Si(OEt)4 adsorbed on Mo(110), with half a layer of O in threefold hollows (2×1), molecular adsorbate, areal density 0.89 nm⁻²; r²SCAN+rVV10 (remark: at best metastable, as a reacted form is lower in r2SCAN+rVV10); shortest bond from adsorbate O to surface Mo: 2.51 Å; largest change in C-O bond length on adsorption: 0.044 Å; largest change in Si-O bond length on adsorption: 0.043 Å